Computed values

With DFT (r2SCAN), we obtain for WO₃ (P4̄2₁m, no. 113) an energy offset between the first and second valence bands of 0.10 eV. With r2SCAN+U+rVV10, we obtain for Cd2CoBr6 (P-31m) a main component Vzz of the EFG tensor at Br of -4.51 ×10²¹ V/m², an EFG asymmetry parameter η at the Br site of 0.78, an absolute value of the nuclear quadrupole coupling constant of bromine of 33.7 MHz and a highest pure quadrupole resonance frequency of bromine of 18.5 MHz. Calculations on La₄RhZn₃ (P4/mmm, no. 123) with DFT (r2SCAN) yield an absorption cross section per unit volume of a small sphere in water from 400 to 700 nm of 19 μm²/μm³ and an absorption cross section per unit volume of a small sphere in water from 700 to 1350 nm of 5.4 μm²/μm³. With DFT (r2SCAN), we obtain for Ca₃Ir₇B₂ (R3̄m, no. 166) an ε″ (interband, 0.5 eV) of 90, an ε″ (interband, 0.75 eV) of 68, an ε″ (interband, 1 eV) of 68, an ε″ (interband, 1.25 eV) of 61, an ε″ (interband, 1.5 eV) of 46 and an ε″ (interband, 2 eV) of 25. With r2SCAN+rVV10, we obtain for SrZrTe₄ (Cmcm, no. 63) a N(EF) of 0.40 per eV per atom. Calculations on MoCoP (P6̄2m, no. 189) with DFT (r2SCAN) yield a N_4d(EF) of Mo in states/(eV·Mo atom) of 0.73, a N_3d(EF) of Co in states/(eV·Co atom) of 0.70 and a N_3p(EF) of P in states/(eV·P atom) of 0.044. With DFT (r2SCAN), we obtain for Rh4AsP (P4/mmm) a shear modulus of 82.5 GPa, a Young's modulus of 221 GPa, a Poisson's ratio (μ) of 0.34, a ρ_calc of 9.78 g/cm^3, a modulus of hydrostatic compression of 226 GPa and a universal anisotropy factor AU of 1.6. With DFT (r2SCAN), we obtain for Ba₃Al₄O₉ (P1̄, no. 2) a C11 of 129 GPa, a C12 of 55.1 GPa, a C13 of 69.3 GPa, a C22 of 140 GPa, a C23 of 52.5 GPa and a C33 of 140 GPa. With r2SCAN+rVV10, we obtain for KAgTe (P6₃/mmc, no. 194) a volume per atom of 30.7 A^3/atom. With r2SCAN+rVV10, we obtain for V₂Se₉ (C2/c, no. 15) a bulk/shear modulus ratio of 2.37, a longitudinal sound velocity of 2.49 km/s, a transverse speed of sound of 1.29 km/s, a mean sound speed of 1.45 km/s, a Debye temperature TD of 148 K and a minimum lattice contribution to the thermal conductivity of 0.33 W/(m K). With DFT (r2SCAN), we obtain for CaAgAu (Imm2, no. 44) an E_f of -0.55 eV/atom. With DFT (r2SCAN), we obtain for NbFe₉Al₂ (P4/mmm, no. 123) a main component Vzz of the EFG tensor at Nb of -4.04 ×10²¹ V/m², an EFG asymmetry parameter η at the Nb site of 0.00, an absolute value of the nuclear quadrupole coupling constant of niobium of 31.3 MHz, a highest pure quadrupole resonance frequency of niobium of 5.21 MHz, a main component Vzz of the EFG tensor at Al of -0.11 ×10²¹ V/m² and an EFG asymmetry parameter η at the Al site of 0.00.